DFT results

- Si2CGe (#12), (010) surface plane, 8.8 Å thick film: DFT-PBEsol calculated bandgap 0.0 eV
- Sc2Te3 (#12), (010) surface plane, 18.2 Å thick film: r2SCAN+SOC calculated bandgap 0.3 eV
- IrPt4Pd3 (#139), (100) surface plane, 3.9 Å thick film: DFT (LDA) calculated bandgap 0.0 eV
- SiGeO4 (#82): DFT-HSE06 (remark: doubtful: two programs disagree under PBEsol) calculated bandgap 6.8 eV